Crystal	Case	Method	Remark	Thermodynamically stable charge state for all Fermi levels in the InP gap [e]
interstitial H near the interface of Al2O3 on In-terminated InP(001)	0.3 Å into the InP from interface 2, the lower cation-terminated (001) face of InP against Al2O3, bonded to 1 O at charge +1, bonded to 1 O at charge -1	HSE	one site in one model; shallow levels aren't counted; includes a wider rearrangement of the stack	1